Computed values

RPBE//rev-vdW-DF2 run on CH3N(CH3)CH2C(CH3)O* → CH3N(CH3)CH2C(CH2)O* + H* on Cu(111) (remark: not checked against measurements) finished: ΔE_rxn (species adsorbed separately) = 0.68 eV
rev-vdW-DF2//r2SCAN+rVV10 run on unpassivated Mo(110) surface, reaction Br* + H* → HBr (ligand's removal by adsorbed hydrogen; following HBr → Br* + H*), slab model with a 1.12 nm² lateral cell (remark: not checked against measurements) finished: ΔE to the non-interacting products (reaction energy) = 3.06 eV
RPBE//rev-vdW-DF2 run on reaction IrH(CO)3* + H* → Ir(CO)3* + H2* on the Al/Ir-terminated IrAl(110) surface (remark: this method puts whole depositions too far uphill) finished: ΔE_rxn (species adsorbed separately) = 0.52 eV
RPBE//rev-vdW-DF2 run on CH3CH(CH)OH* → CH3CH(C)OH* + H* on Co(0001) (remark: not checked against measurements) finished: ΔE_rxn (species adsorbed separately) = -0.46 eV
rev-vdW-DF2//r2SCAN+rVV10 run on clean TiN (100) facet, reaction [C6H5N]H* + Mo(NtBu)2(NMe2)2 → [C6H5N]Mo(NtBu)2(NMe2)* + HNMe2 (Mo(NtBu)2(NMe2)2 = bis(tert-butylimido)bis(dimethylamido)molybdenum) at a full inhibitor layer of aniline (bound by aniline → C6H6N* + ½ H2; 4.5 per nm²), less one molecule per cell,, 1.78 nm² of surface per supercell (remark: not checked against measurements) finished: reaction energy between isolated reactants and isolated products = 1.79 eV
r2SCAN+rVV10 run on a-Si3N4 with 4.3 NH2/nm² and 4.3 NH/nm², reaction N-H* + MoO2(acac)2 → N-MoO(OH)(acac)2* (MoO2(acac)2 = bis(acetylacetonato)dioxomolybdenum), 2.33 nm² of surface per supercell (remark: not checked against measurements; its edge-sharing tetrahedra may be unusually reactive; one patch of a glass that a learned potential made; the slab has a lower form) finished: annealed-surface reaction energy, separated reactants to adsorbed products = -0.70 eV
HSE06-D3(BJ)//r2SCAN+rVV10 run on a-SiO2 with a surface OH coverage of 4.1 per nm², reaction [C4H12NSi]* + Ru(C6H6)(chd) → [C4H12NSi]Ru(C6H6)* + chd (Ru(C6H6)(chd) = (benzene)(1,3-cyclohexadiene)ruthenium) at a full inhibitor layer of bis(dimethylamino)dimethylsilane (bound by SiMe2(NMe2)2 + H* → SiC4H12N* + C2H7N; 2.1 per nm²), 1.45 nm² of surface per supercell (remark: not checked against measurements; one patch of a glass that a learned potential made; the separated products may be too high; the slab has a lower form) finished: reaction energy between isolated reactants and isolated products = 2.55 eV
rev-vdW-DF2//r2SCAN+rVV10 run on Si(001)-(2×1) with spectator H adatoms and a single As atom buried directly below the reaction site, reaction Cl* + H* → HCl(g) (recombinative desorption) at neighbouring atoms of two dimers in one row (Si-Cl and Si-H), slab model with a 2.36 nm² lateral cell (remark: not checked against measurements) finished: ΔE to the non-interacting products (reaction energy) = 2.03 eV, reaction energy to the adsorbed products, before desorption = 1.77 eV, E_des (product) = 0.26 eV
rev-vdW-DF2 run on N2H4(ads) → NH2NH(ads) + H(ads) on Rh(111) at a CH2CHCH2 precoverage of 2.0 nm⁻², slab area 1.01 × 10⁻¹⁴ cm² per cell (remark: not checked against measurements) finished: ΔE_rxn (species adsorbed separately) = -0.46 eV
optB88-vdW//rev-vdW-DF2 run on the reaction Ru(EtCp)(dmpd)* → Ru(CH3C(CH)CHC(CH2)CH3)(EtCp)* + H* on Ru(0001), dmpd: 2,4-dimethylpentadienyl (remark: this method puts whole depositions too far uphill; an adsorbed state has a lower form, perhaps behind a barrier) finished: ΔE_rxn (species adsorbed separately) = -2.75 eV
r2SCAN+rVV10 run on Nb(110) whose terrace holds 0.8 Cl atoms per nm², etch step *Nb + *Cl → NbCl(g) (the Nb is an adatom, and takes Cl from the terrace), periodic surface cell, 1.23 nm² in area (remark: not checked against measurements) finished: reaction energy to the adsorbed products, before desorption = 0.25 eV
r2SCAN+rVV10 run on silicon-rich a-SiN:H ([H] = 13 at.%, cell composition Si52N56H16), reaction Si-N + H2 → Si-H + H-N of one molecule with one Si-N bond, at one 1.79 Å bond picked as typical, with the attacked Si bonded to 1 H, 2 N and 1 Si, and the leaving N to 3 Si at angles of 108° and 115° to the bond (remark: this method missed its lab check on reaction energies; the glass is a bond-switching model) finished: energy change on reaction, starting from the free gas and the gas-free glass (negative when favoured) = 1.09 eV
RPBE//rev-vdW-DF2 run on reaction NbCp2* → Nb(cyclo[CCHCHCHCH])(Cp)* + H* on Si-terminated NbSi2(10-12) (remark: this method puts whole depositions too far uphill) finished: ΔE_rxn (species adsorbed separately) = -0.87 eV
optB88-vdW//rev-vdW-DF2 run on PH3(ads) → PH2(ads) + H(ads) on Si-terminated NiSi2(111) (remark: not checked against measurements) finished: ΔE_rxn (species adsorbed separately) = -0.71 eV
RPBE//rev-vdW-DF2 run on C2H5* → CH3CH* + H* on W(110) (remark: not checked against measurements) finished: ΔE_rxn (species adsorbed separately) = -0.44 eV
r2SCAN+rVV10 run on otherwise H-covered GaN(0001), reaction Cl* + H* → HCl(g) (recombinative desorption) at two neighbouring top atoms (Ga-Cl and Ga-H), H on three top atoms in four, 1.05 nm² cell (remark: not checked against measurements) finished: ΔE to the non-interacting products (reaction energy) = 3.58 eV